Calculated properties

## PbPd2Rh2Mg3(111) slab (#123)
r2SCAN results
specific surface energy: 1.14 J m-2

## B3S4Cl (#36)
r2SCAN results
heat of formation: -0.61 eV/atom

## Sn2CuPd6 (#136)
r2SCAN results
crystal density: 11.12 g/cm³
energy relative to the most stable decomposition products: 5 meV per atom
cohesive energy Ec: 4.33 eV/atom
electronic density of states at the Fermi level N(EF): 0.39 per eV per atom

## RhAs (Pnma)
r²SCAN+rVV10 results
crystal density: 9.56 g/cm³
energy relative to the most stable decomposition products: 14 meV per atom
cohesive energy Ec: 4.98 eV/atom
electronic density of states at the Fermi level N(EF): 0.42 per eV per atom
lab value: density 9.72 g/cm³ (cherepanovite, natural mineral with minor Ru, Pt, Ni, calculated from X-ray cell)

## WTa2O8 (#28)
r2SCAN results
heat of formation: -2.81 eV/atom

## Ga2CuO4 (#11)
r²SCAN+U+rVV10 results
compression modulus: 180 GPa

## RhPdIn2 (Fm-3m), (211) surface
r2SCAN results
work function φ: 4.40 eV

## Na5O3H (#36)
r²SCAN+rVV10 results
atomic volume: 13.1 Å³/atom

## calcite-type InBO3 (#167)
fully quasi-harmonic phonons in HSE06 (with r²SCAN's k-mesh correction) results
average linear thermal expansion coefficient at 300 K (HSE06, full QHA): 5.2 10⁻⁶/K

## CsLiTiAs2 (I-4m2)
HSE06 results
calculated direct band gap: 1.47 eV
calculated band gap with SOC: 1.18 eV

## Hf2Y9N13 (#123)
r2SCAN results
modulus of rigidity: 82 GPa
Young's modulus: 211 GPa

## SrBaLiKH6 (#216)
r2SCAN results
heat of formation: -0.41 eV/atom

## W5Ta4 (#139)
r2SCAN results
crystal density: 18.13 g/cm³
energy relative to the most stable decomposition products: 12 meV per atom
cohesive energy Ec: 8.06 eV/atom
electronic density of states at the Fermi level N(EF): 0.63 per eV per atom

## Cu7Bi8S15 (#6)
r2SCAN results
total magnetic moment per atom: 0.00 μB per atom

## BiAl4Sb3 (#215)
r²SCAN+rVV10 results
total magnetic moment per atom: 0.00 μB per atom

## Bi4CaO9 (#147)
r²SCAN+rVV10 results
atomic volume: 15.5 Å³/atom

## Cd3Hg2TeS4 (#119), neutral Cd vacancy, μ_Cd at the Cd-rich limit
r²SCAN+rVV10 results
defect formation energy: 2.76 eV

## Ni4YbSi(110) slab (#65)
RPBE results
adsorption energy of intact N2 (RPBE): -0.90 eV

## PdZn29O30 (#8)
r2SCAN results
atomic volume: 11.8 Å³/atom

## NiAl3V4O16 (P-1)
r²SCAN+U results
atomic volume: 10.9 Å³/atom

## InPt3 (#139), non-spin-polarized
r2SCAN results
crystal density: 17.82 g/cm³
cohesive energy Ec: 5.20 eV/atom
electronic density of states at the Fermi level N(EF): 0.771 per eV per atom
lab value: InPt3 (yixunite, Pm-3m): density 18.33 g/cm³ (given as specific gravity)

## SrAs2O4 (P21/c), (102) surface
r2SCAN results
specific surface energy: 0.16 J m-2

## W2Nb3Si3C(10-10) slab (#193)
RPBE results
Ead of H using RPBE: -0.64 eV
Ead of O using RPBE: -0.84 eV
hydrogen adsorption energy minus oxygen adsorption energy calculated with the RPBE functional: 0.20 eV

## Lu3C (#164)
r²SCAN+D4 results
atomic volume: 22.8 Å³/atom